First-principles data

HSE06 on r2SCAN geometries run on low-density amorphous InGaZnO4 (5.53 g/cm³), O atom (bonded to 1 In, 1 Ga and 2 Zn; 2.78 Å from the defect) at an O vacancy holding one H (charge -1; as H on metal; the missing O was bonded to 1 Ga and 3 Zn; nearest metals Zn at 2.0 Å, Ga at 2.2 Å, Zn at 2.5 Å, Zn at 2.5 Å and Zn at 2.7 Å) (remark: such values missed their lab check; a learned potential made the glass; it may ionize in a larger cell; metals trap two of the electrons, and in HSE06 such forms are almost never as stable as charge +1) finished: ¹⁷O quadrupole coupling C_Q (eQV_zz/h) = 3.88 MHz
LAK on r2SCAN geometries run on amorphous In-Ga-Zn oxide (In:Ga:Zn = 2:1:2), O atom (bonded to 3 In and 1 Zn; 2.59 Å from the defect) at interstitial H (charge -1; as a hydroxyl; nearest metals Ga at 2.3 Å, In at 2.4 Å, Zn at 2.7 Å, In at 2.7 Å and Zn at 2.8 Å) (remark: such values missed their lab check; a learned potential made the glass; it may ionize in a larger cell; metals trap two of the electrons, and in HSE06 such forms are almost never as stable as charge +1) finished: ¹⁷O quadrupole coupling C_Q (eQV_zz/h) = 2.19 MHz